TASK predicts that tetragonal Au3GeSn4Sr2 (P-4m2, No. 115) has a DOS near EF (about ±0.4 eV) of 0.285 states/eV per atom.